First-principles data

isolated GaN(0001) slab of 10 cation planes built from the P6_3mc wurtzite phase, 2×2 lateral cell of 35 Å², positive face decorated with OH⁻ and negative face with H⁺, 3 per face per cell; PBEsol on r2SCAN+rVV10 geometries (remark: not checked against measurements); surface energy per unit area (mean of both faces, relative to the crystal and free H2O at 0 K) 0.24 J m-2; formation energy from bulk wurtzite (P63mc) and free H$_{2}$O molecules at 0 K 26.6 meV per cation
wurtzite AlN in P63mc, interstitial O, net spin 0 μB at charge 0 and 1 μB at charge -1; HSE06 (remark: one charge is never the lowest (negative U); one vibration describes it poorly; such values missed their lab check); Huang-Rhys parameter for charge state 0, from the relaxed geometry of charge state -1 67; effective phonon energy ħΩ in charge state 0, along the 0/-1 configuration coordinate 39 meV; effective phonon energy ħΩ in charge state -1, along the 0/-1 configuration coordinate 53 meV; free-to-bound emission linewidth at 0 K (hole capture in charge state -1) 0.56 eV
hydroxylated α-Al2O3(0001), with 15.3 bridging OH per nm², reaction O-TiCl3* + H2O → O-TiCl2(OH)* + HCl (co-reactant's ligand exchange; following O-H* + TiCl4 → O-TiCl3* + HCl; the grafted Ti is bonded to one O and two OH of the surface), 1.37 nm² cell; transition-state theory on RPBE//r2SCAN+rVV10 (remark: r2SCAN+rVV10 missed its lab check on barriers); log10 of the reaction rate per free site (s⁻¹) from the gas phase at 1 Torr and 100 °C -6.2; log10 of the reaction rate per free site (s⁻¹) from the gas phase at 1 Torr and 200 °C -4.5; log10 of the reaction rate per free site (s⁻¹) from the gas phase at 1 Torr and 300 °C -3.4; log10 of the reaction rate per free site (s⁻¹) from the gas phase at 1 Torr and 400 °C -2.6; log10 of the first-order rate constant in s⁻¹ for barrier crossing from the adsorbed state at 100 °C 0.4; log10 of the first-order rate constant in s⁻¹ for barrier crossing from the adsorbed state at 200 °C 2.8
gas-phase insertion Pt(CH3)3Cp + SiCl2 → Pt(SiCl2CH3)(CH3)2Cp; r2SCAN-D4//ωB97X-D3(BJ) (remark: the same calculation in ωB97M-V missed its lab check on transition metals' reaction enthalpies); ΔH$_{rxn}$ at 298 K -306.4 kJ/mol
a parallel bilayer of CdI2-type ZnCl2 on GaS sliding from AbbA BcA to AbbA CaB stacking, sites lettered from the bottom, anions in capitals, strained to a common lattice; optB86b-vdW (remark: not checked against measurements; this method probably binds layers somewhat too strongly); interlayer binding energy (in AbbA BcA stacking) 17.73 meV/Å²; sliding energy barrier out of the AbbA BcA stacking 11.44 meV per unit cell; sliding barrier per area (out of AbbA BcA stacking) 1.034 meV/Å²; ΔE$_{slide}$ out of AbbA CaB stacking 11.01 meV per unit cell
hydroxylated α-cristobalite SiO$_{2}$(101) (4.9 OH/nm², as single silanols) with 0.6 HCl/nm² added, recoil ejection of SiCl from the surface, COM kick to SiCl along the outward normal, 3 Si-O bonds to slab, group's Si at depth 3.51 Å from topmost atom, A$_{cell}$ = 1.63 nm², T = 0 K; r2SCAN+rVV10 on r2SCAN geometries (remark: not checked against measurements); unrelaxed binding energy of SiCl (cost of removal as a neutral unit, all atoms fixed) 16.14 eV
Al$_{2}$O$_{3}$ film on a cation-terminated (001) In$_{0.5}$Ga$_{0.5}$As substrate, O atom (bonded to 2 Al at 1.71 to 2.11 Å and 1 Ga at 1.85 Å; 1.5 Å from the defect's centre; 0.9 Å into the amorphous Al2O3 from the interface) at an O vacancy (charge +2; at the interface) in a stack; r2SCAN ΔSCF on HSE06 geometries (remark: atoms' shifts narrowly missed their lab check; one small model of the interface; the alloy is an ordered stand-in); O 1s CLS vs. mean BE inside defect-free a-Al$_{2}$O$_{3}$ -0.53 eV
β-trisilicon tetranitride in P6$_{3}$/m, Al–Si defect pair (Al$_{\mathrm{Si}}$–Si$_{\mathrm{N}}$), charge +1, spin 1/2, on the N site with 3 Si at a mean 1.73 Å, about C1 symmetry, nucleus: Al with 3 N at 1.77 to 1.79 Å and 1 Si at 2.49 Å, part of the defect, 2.49 Å from the atom with the most spin; r2SCAN on HSE06 geometries (remark: this charge is never the stable one; the isotropic part lacks core polarization); isotropic hyperfine parameter a for ²⁷Al -4.73 MHz; ²⁷Al anisotropic hyperfine constant b (A∥ = a + 2b) 8.81 MHz